PBEsol+D3(BJ) run on AlTe (space group C2/m) finished: hole mass (harmonic mean over directions) = 0.585 m_e